First-principles data

Ga5N2P2As (#160)
functional: DFT (PBE)
volume: 17.7 Å³/atom

ZnNi2O4 (Cmcm)
functional: DFT (PBEsol)
remark: not the ground state; doubtful
volume: 8.8 Å³/atom